{"compound": "Cr2Ta", "space_group": "Fd-3m, #227", "system": "Mo substituting for Ta, 1/8 substitution", "method": "DFT-LDA", "mean density of states in a window of roughly ±0.4 eV centred on E_F [states/eV per atom]": 1.156}
{"compound": "Al6Cr3Fe2", "space_group": "Immm, #71", "method": "mBEEF", "mean density of states in a window of roughly ±0.4 eV centred on E_F [states/eV per atom]": 0.376, "spin polarization near E_F [%]": -9.95, "maximum local spin moment [Bohr magnetons]": 3.498}
{"compound": "BiPtSe", "space_group": "P2_13, #198", "system": "W substituting for Bi, 1/8 substitution", "method": "r²SCAN-L", "mean density of states in a window of roughly ±0.4 eV centred on E_F [states/eV per atom]": 0.435}
{"compound": "auricupride (AuCu3)", "system": "Co substituting for Au, 1/8 substitution", "method": "r²SCAN+rVV10", "mean density of states in a window of roughly ±0.4 eV centred on E_F [states/eV per atom]": 0.285, "spin polarization near E_F [%]": -1.07, "maximum local spin moment [Bohr magnetons]": 1.923}
{"compound": "AgF4Mg", "space_group": "P2_1/c, #14", "system": "neutral interstitial H, 24-site supercell", "method": "DFT-LDA", "mean density of states in a window of roughly ±0.4 eV centred on E_F [states/eV per atom]": 0.300}
{"compound": "NbO", "space_group": "Pm-3m", "system": "P substituting for O, 4.17% P", "method": "GGA-PBEsol", "mean density of states in a window of roughly ±0.4 eV centred on E_F [states/eV per atom]": 0.398}
{"compound": "CuIn4Pt2", "space_group": "R-3m, #166", "system": "Pd substituting for Pt, 1/8 substitution", "method": "HSE", "mean density of states in a window of roughly ±0.4 eV centred on E_F [states/eV per atom]": 0.385}
{"compound": "ScPd14Zn", "space_group": "P4/mmm", "system": "neutral Pd vacancy (site 2 of 5), 32-atom cell", "method": "r²SCAN", "mean density of states in a window of roughly ±0.4 eV centred on E_F [states/eV per atom]": 1.010}